Computed values

## rhombohedral Bi2Te3 (space group R-3m, No. 166), freestanding sheet, 1-layer slab
HSE06@PBE results
E_vac − E_CBM: 4.11 eV
measured: Bi2Te3 (R-3m): electron affinity 5.2 eV

## orthorhombic ordered TaW0.5Mo0.5Si4 (space group Cmm2, No. 35)
GGA-PBEsol results
formation energy from the elements: -0.51 eV/atom

## monoclinic Ga6TeSe3S2 (space group Cm, No. 8)
DFT-LDA results
electron effective mass: 0.12 mₑ

## orthorhombic Ru3PtO8 (space group Cmmm, No. 65), N_O defect (site 2 of 3), doped with 12.5% nitrogen
GGA-PBE results
remark: doubtful: the average over energy may be far from the value at the Fermi level itself, and can even change the other way
DOS within ~0.4 eV of EF: 0.530 states/eV per atom

## rhombohedral KBe2BO3F2 (space group R32, No. 155), H_O defect, substitution level 1/12
GGA-PBEsol results
lattice parameter a: 4.365 Å
unit cell dimension c: 19.27 Å
average distance from the dopant site to its nearest neighbor: 1.246 Å
atomic volume change ΔΩ/Ω0: 0.002 %

## hexagonal AuAg3 (0001) (space group P63/mmc, No. 194), film 4.8 angstroms in thickness
PET-OMat-S (machine-learned potential) results
γ_surf: 0.71 J m-2

## monoclinic LiAg2 (001) (space group P2/m, No. 10), film 6.7 angstroms in thickness
r²SCAN results
vacuum work function: 3.93 eV

## Ti2PdZn (space group P4/mmm)
PET-OMAD-S (machine-learned potential) results
remark: doubtful: it relaxed to a cell whose proportions differ from the given one's by over 8%
atomic volume: 15.1 Å³/atom

## monoclinic ordered W0.5Mo0.5GeSi (110) (space group C2/m, No. 12), film 12.0 angstroms in thickness
GGA-PBEsol results
vacuum work function: 4.98 eV

## rhombohedral Ni3TeP3Cl3 (space group R3, No. 146), freestanding sheet, 2 ML
DFT-LDA results
DOS within ~0.2 eV of EF: 0.610 states/eV per atom

## monoclinic ordered Sc0.5In0.5N (space group C2/m, No. 12)
GGA-PBE results
remark: without LO-TO splitting
highest phonon wavenumber at q = 0 (without LO–TO splitting): 569 cm-1

## trigonal ordered MoSSe0.5Te0.5 (space group P3m1, No. 156), Se_S⁰ defect (site 1 of 2), (0001)-oriented, in-plane biaxial strain of -3%, supercell size 24 atoms
PBE+D3(BJ) results
average outward displacement of the defect's nearest neighbors: 0.026 Å
largest host-atom relaxation distance: 0.027 Å

## monoclinic Sn2Pt2S2SbSe5 (space group Cm, No. 8), dopants close together
optB86b-vdW results
DOS within ~0.4 eV of EF: 0.364 states/eV per atom

## Sn2GeSiO8 (space group Cmm2), Bi substituting for Sn (site 2 of 2), 1 in 4
GGA-PBE results
energy of substitution: 2.89 eV

## LaBiAl2O6 (space group P42/mcm)
SevenNet-0+D3(BJ) (machine-learned potential) results
formation energy from the elements: -2.83 eV/atom

## RuOCl2 (space group Immm), sheet, 1 layer
PBE+D3(BJ) results
vacuum work function: 5.67 eV

## cubic Ag2O (111), film 10.9 angstroms in thickness
BLYP results
ionisation energy: 4.79 eV

## Fe2CoNi (space group I4/mmm), (100) surface, 7.3 Å film
MEAM (force field) results
γ_surf: 2.16 J m-2

## IrSi, (100) surface slab, thickness ≈ 8 Å
GGA-PBE results
vacuum work function: 4.99 eV

## monoclinic Pb3SnO4 (space group Pm, No. 6), freestanding sheet, 2 ML
PBE0@PBE results
remark: doubtful
E_vac − E_CBM: 2.83 eV

## cubic Mo (111) (space group Im-3m, No. 229), film 10.0 angstroms in thickness
GGA-PBE results
vacuum work function: 4.00 eV
measured: work function 4.55 eV (bcc, single crystal, (111) face)

## rhombohedral Ag (0001) (space group R-3m, No. 166), film 7.0 angstroms in thickness
SCC-DFTB (tight binding) results
DOS within ~0.2 eV of EF: 0.380 states/eV per atom

## monoclinic Ti4MoN5 (space group C2/m, No. 12), V_Ti⁰ defect (site 2 of 2), calculated in a cell of 30 atoms
r²SCAN results
DOS within ~0.4 eV of EF: 0.326 states/eV per atom

## cubic IrRhZnGe (space group F-43m, No. 216)
PW91 results
calculated E_gap: 0.00 eV

## tetragonal HfSiO4 (space group I41md, No. 109)
GGA-PBEsol results
highest zone-center phonon frequency of the computed cell: 884.0 cm-1

## wurtzite AlN (11-20), film 4.7 angstroms in thickness
GGA-PBE results
calculated direct gap Eg,dir: 2.119 eV
measured: bulk AlN (P63mc): band gap 6.3 eV (direct)

## monoclinic Li4H8O4Br3Cl (space group Pm, No. 6)
SevenNet-0 (machine-learned potential) results
compression modulus: 24 GPa

## hexagonal ZrSiC2 (11-20) (space group P63mc, No. 186), film 5.0 angstroms in thickness
GGA-PBEsol results
ionisation energy: 3.85 eV

## MgZn3O4 (space group Amm2), (010) surface, 4.0 Å film
PET-OMat-S+D3(BJ) (machine-learned potential) results
γ_surf: 2.78 J m-2

## tetragonal WS2O (space group P4/mmm, No. 123)
PET-OMAD-S (machine-learned potential) results
atomic volume: 20.6 Å³/atom

## InGaNAs (space group R3m)
GGA-PBE results
lattice parameter a: 3.716 Å
unit cell dimension c: 19.85 Å
crystal density: 5.738 g cm⁻³
mean nearest-neighbor separation: 2.276 Å
minimum distance between any two atoms: 2.184 Å

## tetradymite-type Sb2SeTe2, freestanding sheet, 1-layer slab
rVV10 results
formation energy from the elements: -0.10 eV/atom